Simulation summary

In2AlP3 (I-4m2) by DFT-r2SCAN => per-axis rms displacement of In atoms from equilibrium at 298 K 0.095 angstrom, per-axis rms displacement of Al atoms from equilibrium at 298 K 0.089 angstrom, per-axis rms displacement of P atoms from equilibrium at 298 K 0.088 angstrom
Tutton's salt Rb2Ni(SO4)2·6H2O by r2SCAN+U => per-axis rms displacement of Rb atoms from equilibrium at 298 K 0.164 angstrom, per-axis rms displacement of Ni atoms from equilibrium at 298 K 0.120 angstrom, per-axis rms displacement of H atoms from equilibrium at 298 K 0.184 angstrom, per-axis rms displacement of S atoms from equilibrium at 298 K 0.127 angstrom, per-axis rms displacement of O atoms from equilibrium at 298 K 0.155 angstrom
La2Si2O7 (P1) by DFT-r2SCAN => per-axis rms displacement of La atoms from equilibrium at 298 K 0.074 angstrom, per-axis rms displacement of Si atoms from equilibrium at 298 K 0.066 angstrom, per-axis rms displacement of O atoms from equilibrium at 298 K 0.089 angstrom
Ba7Bi(BO3)6 (R-3) by DFT-r2SCAN => per-axis rms displacement of Ba atoms from equilibrium at 298 K 0.105 angstrom, per-axis rms displacement of Bi atoms from equilibrium at 298 K 0.086 angstrom, per-axis rms displacement of B atoms from equilibrium at 298 K 0.095 angstrom, per-axis rms displacement of O atoms from equilibrium at 298 K 0.119 angstrom
Cu4ZnFeGe2S8 (Amm2) by DFT-r2SCAN => per-axis rms displacement of Cu atoms from equilibrium at 298 K 0.117 angstrom, per-axis rms displacement of Zn atoms from equilibrium at 298 K 0.105 angstrom, per-axis rms displacement of Fe atoms from equilibrium at 298 K 0.098 angstrom, per-axis rms displacement of Ge atoms from equilibrium at 298 K 0.085 angstrom, per-axis rms displacement of S atoms from equilibrium at 298 K 0.091 angstrom
Sr2ZnAsP (Cmc2_1) by r2SCAN+rVV10 => per-axis rms displacement of Sr atoms from equilibrium at 298 K 0.099 angstrom, per-axis rms displacement of Zn atoms from equilibrium at 298 K 0.112 angstrom, per-axis rms displacement of As atoms from equilibrium at 298 K 0.090 angstrom, per-axis rms displacement of P atoms from equilibrium at 298 K 0.094 angstrom
Mn3AlC (Pm-3m) by DFT-r2SCAN => per-axis rms displacement of Mn atoms from equilibrium at 298 K 0.076 angstrom, per-axis rms displacement of Al atoms from equilibrium at 298 K 0.081 angstrom, per-axis rms displacement of C atoms from equilibrium at 298 K 0.067 angstrom
Ba5Dy8Zn4O21 (I4/m) by DFT-r2SCAN => per-axis rms displacement of Ba atoms from equilibrium at 298 K 0.084 angstrom, per-axis rms displacement of Dy atoms from equilibrium at 298 K 0.062 angstrom, per-axis rms displacement of Zn atoms from equilibrium at 298 K 0.073 angstrom, per-axis rms displacement of O atoms from equilibrium at 298 K 0.084 angstrom
Sn3O4 (P4_2/mbc) by DFT-r2SCAN => per-axis rms displacement of Sn atoms from equilibrium at 298 K 0.099 angstrom, per-axis rms displacement of O atoms from equilibrium at 298 K 0.109 angstrom
BaAgP (P63/mmc) by r2SCAN+rVV10 => per-axis rms displacement of Ba atoms from equilibrium at 298 K 0.097 angstrom, per-axis rms displacement of Ag atoms from equilibrium at 298 K 0.103 angstrom, per-axis rms displacement of P atoms from equilibrium at 298 K 0.098 angstrom
NiCr2GeO6 (R3) by r2SCAN+U => per-axis rms displacement of Ni atoms from equilibrium at 298 K 0.060 angstrom, per-axis rms displacement of Cr atoms from equilibrium at 298 K 0.052 angstrom, per-axis rms displacement of Ge atoms from equilibrium at 298 K 0.052 angstrom, per-axis rms displacement of O atoms from equilibrium at 298 K 0.063 angstrom
ScAuGe (P63mc) by DFT-r2SCAN => per-axis rms displacement of Sc atoms from equilibrium at 298 K 0.087 angstrom, per-axis rms displacement of Au atoms from equilibrium at 298 K 0.091 angstrom, per-axis rms displacement of Ge atoms from equilibrium at 298 K 0.081 angstrom
Hf2ZrNi4Bi4 (I-42m) by DFT-r2SCAN => per-axis rms displacement of Hf atoms from equilibrium at 298 K 0.067 angstrom, per-axis rms displacement of Zr atoms from equilibrium at 298 K 0.068 angstrom, per-axis rms displacement of Ni atoms from equilibrium at 298 K 0.075 angstrom, per-axis rms displacement of Bi atoms from equilibrium at 298 K 0.073 angstrom
Tb2Ti2O7 (Fd-3m) by DFT-r2SCAN => per-axis rms displacement of Tb atoms from equilibrium at 298 K 0.113 angstrom, per-axis rms displacement of Ti atoms from equilibrium at 298 K 0.106 angstrom, per-axis rms displacement of O atoms from equilibrium at 298 K 0.076 angstrom
Ni7PdSi8 (P-1) by DFT-r2SCAN => per-axis rms displacement of Ni atoms from equilibrium at 298 K 0.068 angstrom, per-axis rms displacement of Pd atoms from equilibrium at 298 K 0.065 angstrom, per-axis rms displacement of Si atoms from equilibrium at 298 K 0.071 angstrom
Sr3ScIrO6 (R-3c) by DFT-r2SCAN => per-axis rms displacement of Sr atoms from equilibrium at 298 K 0.074 angstrom, per-axis rms displacement of Sc atoms from equilibrium at 298 K 0.064 angstrom, per-axis rms displacement of Ir atoms from equilibrium at 298 K 0.054 angstrom, per-axis rms displacement of O atoms from equilibrium at 298 K 0.080 angstrom